Calculated properties

Sc2AsSe (space group P63/mmc) | r²SCAN | mean Bader charge on scandium atoms: 1.63 e | mean Bader charge on arsenic atoms: -1.85 e | mean Bader charge on selenium atoms: -1.42 e
NaLiMgCl₄ (space group Imma) | r²SCAN | mean Bader charge on sodium atoms: 0.87 e | mean Bader charge on lithium atoms: 0.91 e | mean Bader charge on magnesium atoms: 1.75 e | mean Bader charge on chlorine atoms: -0.88 e
C₅H₅BF₄KNO (space group Pbcm) | r2SCAN+rVV10 | mean Bader charge on fluorine atoms: -0.82 e
TlCd₃(CO₃)₄ (space group R32) | r²SCAN | mean Bader charge on thallium atoms: 1.25 e | mean Bader charge on cadmium atoms: 1.46 e | mean Bader charge on carbon atoms: 2.37 e | mean Bader charge on oxygen atoms: -1.26 e